## TiZnSb2 (I-42d)
HSE06+D3 results
net spin moment: 0.00 Bohr magnetons per atom

## Lu5CdSc5SiO18 (Pc)
r2SCAN0 results
net spin moment: 0.00 Bohr magnetons per atom

## CuMn2AlO6 (C2/m)
r2SCAN+U results
remark: the magnetic order is undecided
net spin moment: 0.60 Bohr magnetons per atom

## SnV2O7 (Pa-3)
r2SCAN+U+rVV10 results
net spin moment: 0.00 Bohr magnetons per atom

## magnesium metagermanate (C2/m)
PBEsol results
net spin moment: 0.00 Bohr magnetons per atom

## lanthanum magnesium titanate (P2_1/c)
PBEsol results
net spin moment: 0.00 Bohr magnetons per atom

## TiCuGe (Pnma)
r2SCAN results
net spin moment: 0.00 Bohr magnetons per atom

## BaSc3S4 (R-3m)
r2SCAN results
net spin moment: 0.00 Bohr magnetons per atom

## SrIr4In2Ge4 (I-42m)
HSE06 results
net spin moment: 0.00 Bohr magnetons per atom

## Pd7Al12 (Cm)
r2SCAN results
net spin moment: 0.00 Bohr magnetons per atom

## La3Ir2Cu (Pnma)
r2SCAN results
net spin moment: 0.00 Bohr magnetons per atom

## SrLaWReN6 (R3)
r2SCAN results
net spin moment: 0.00 Bohr magnetons per atom

## Zr3SnN (Cmcm)
r2SCAN results
net spin moment: 0.00 Bohr magnetons per atom

## Li2CuPO4 (Pmn2_1)
r2SCAN results
net spin moment: 0.00 Bohr magnetons per atom

## BaTi8NbGa26AlO5 (Amm2)
r2SCAN results
net spin moment: 0.00 Bohr magnetons per atom

## L21 Ni2MnSb
r2SCAN results
net spin moment: 1.08 Bohr magnetons per atom
experiment: saturation moment per atom 0.825 μB